We ran r2SCAN+D4 on a neutral O vacancy in AgNCO in R-3 (24-atom cell, from the pure elements) and found that its formation energy is 0.2 eV. We ran WC on Fe2Mn in Fmmm and found that its density of states within about 0.2 eV of the Fermi energy is 1.165 states/eV per atom, its mean Fermi speed is 3.132 10⁵ m/s, its spin polarisation in the vicinity of the Fermi level is 42.68 % and its max. atomic spin moment ms is 2.058 μB. We ran PET-OMat-S (machine-learned potential) on GaIn2P2As in P-3m1 (remark: without LO-TO splitting) and found that its highest phonon wavenumber at q = 0 (without LO–TO splitting) is 212 cm-1. We ran GW (G0W0@PBEsol) on Pb substituting for Si in Ag2ZnSiO4 in Pc (1 in 4) (remark: doubtful) and found that its calculated largest gap near EF is 0.873 eV. When a neutral Al vacancy (next to 6 Al, 4 Ni and 4 Pt) in Pt3Ni2CuAl6 in Cmmm (24-atom cell) is calculated with r2SCAN (remark: doubtful: a label or description may not fit the structure that was computed), the average outward relaxation of the first-neighbor shell around the defect is 0.002 Å. We ran r2SCAN+rVV10 on MoWTa2P4 in P-6m2 and found that its enthalpy of formation is -0.8 eV atom⁻¹. We ran HSE06 on HgCdMg3SeTe4 in P1 (remark: doubtful: it includes the strain energy of another functional's geometry) and found that its excess enthalpy over a mechanical mixture of I-4 Cd4HgSeTe4 and I-4 Mg4HgSeTe4 is -0.171 meV atom⁻¹. We ran HSE06 on a neutral Co vacancy in CoAl2 in P4/mmm (24-atom cell, Al-rich) (remark: doubtful: it includes the strain energy of another functional's geometry) and found that its formation energy is 0.8 eV. When strontium-site lutetium (Lu_Sr) in Bi2SrO4 in C2/m (1 of 4 replaced) is calculated with vdW-DF2 (remark: doubtful: it includes the strain energy of another functional's geometry), the substitution energy E_sub is -0.7 eV. When Zr3ScY2N6 in C2/m is calculated with BEEF-vdW, the density of states within about 0.4 eV of the Fermi energy is 0.260 states/eV per atom. When GaPd2Mg(110) in Fm-3m (4.4 Å thick film) is calculated with LDA, the work function Φ is 4.3 eV. When fluorine-site chlorine (Cl_F) (site 1 of 5) in TiZr2NaF11 in C2/m (1 of 22 replaced) is calculated with PBEsol+DMFT, the largest long-lived d-shell local moment in the paramagnetic state is 1.964 μB and the largest equal-time local magnetic moment of any d shell is 2.036 μB. We ran HSE06 on A15 V3Pd in Pm-3n and found that its Poisson's ratio (Voigt–Reuss–Hill average) is 0.312, its longitudinal wave speed cL in a polycrystal is 6.634 km/s, its polycrystalline shear wave velocity is 3.470 km/s and its ΘD (elastic) is 485.8 K. When a neutral vacancy on the bismuth sublattice (V_Bi) in BiAu2Mg in P4/mmm (32-atom supercell, elemental reference states) is calculated with r2SCAN (remark: doubtful), the formation energy is 0.1 eV. We ran rVV10 on Pd2TeSeO6 in Cm and found that its mean separation ⟨d⟩ between tellurium and its 3 closest neighbors is 1.940 Å. We ran r2SCAN+D3(BJ) on a neutral vacancy on the indium sublattice (V_In) (site 1 of 4) in Ga2In4P5As in Cm (supercell of 36 atoms) (remark: doubtful: the moment doesn't fit the electron count, so bands are partly filled on this k-mesh) and found that its net spin magnetic moment per cell is 1.667 μB and its max. atomic spin moment ms is 0.439 μB. When Bi2S3O12 in C2/c is calculated with PBEsol0, the calculated largest gap near EF is 6.850 eV and the calculated E_gap (HOMO-LUMO) is 6.850 eV. We ran optB88-vdW on a neutral vacancy on the tantalum sublattice (V_Ta) in Ta2Zr3Ge3 in P63/mcm (supercell of 32 atoms) and found that its density of states within about 0.4 eV of the Fermi energy is 0.571 states/eV per atom. We ran r2SCAN on BiSn2Sr2(110) in Cmmm (13.1 Å thick film) and found that its surface energy γ is 0.5 J/m^2. We ran AM05 on manganese-site zinc (Zn_Mn) in Mn2SrF6 in C2/m (1 of 8 replaced) (remark: not the ground state) and found that its net spin magnetic moment per cell is 35 μB and its max. atomic spin moment ms is 4.634 μB. When Zn2Ag4Ca(101) in I4/mmm (12.5 Å thick film) is calculated with vdW-DF-cx, the density of states within about 0.2 eV of the Fermi energy is 0.307 states/eV per atom. We ran HSE06 on ZnAgAu2(110) in P4/mmm (4.2 Å thick film) and found that its calculated VBM–CBM gap is 0.0 eV. We ran PBEsol+DMFT on PtFe3(0001) in R-3m (3.4 Å thick film) and found that its calculated VBM–CBM gap is 0.0 eV. When phosphorus-site tellurium (Te_P) in CoCrP in Pnma (1 of 8 replaced) is calculated with MACE-MPA-0 (machine-learned potential), the substitution energy E_sub is 3.0 eV. We ran HSE06 on a neutral tantalum interstitial (Ta_i) in Sn2TaBa3O9 in P4/mmm (30-atom supercell, elemental reference states) (remark: doubtful: it includes the strain energy of another functional's geometry) and found that its formation energy is 4.5 eV. We ran HSE06 on the (11-20) surface of Ti4GaC2Se in P-6m2 (7.8 Å film) and found that its density of states within about 0.2 eV of the Fermi energy is 0.395 states/eV per atom. We ran WC on CoV5 in Cmmm and found that its density of states within about 0.4 eV of the Fermi energy is 1.142 states/eV per atom. When copper-site cobalt (Co_Cu) (site 1 of 2) in Cu3Sr2O5 in Cmmm (1 of 12 replaced) is calculated with HISS (remark: doubtful: the run may have ended in a false, metastable or unconverged electronic or spin state), the net spin magnetic moment per cell is 8 μB. When a neutral vacancy on the phosphorus sublattice (V_P) (5-fold site) in Pd7ScSr2P3 in I-4m2 (26-atom supercell, elemental reference states) is calculated with PET-OMat-S (machine-learned potential), the formation energy is 2.1 eV. When InAs (F-43m) is measured, the surface energy is 0.43 J/m² (single crystal, (110) face, indentation). When the (001) surface of indium arsenide (InAs) in P42/mnm (8.6 Å thick film) is calculated with MACE-MPA-0 (machine-learned potential), the surface energy γ is 0.5 J/m^2. We ran PBEsol on Al2NP in Cm and found that its enthalpy of formation is -0.8 eV atom⁻¹. When Zn2Mg(001) in C2/c (12.1 Å thick film) is calculated with r2SCAN, the average distance from each atom to its closest neighbor is 2.725 Å, the film thickness (nucleus to nucleus) is 9.973 Å and the minimum interatomic distance is 2.699 Å.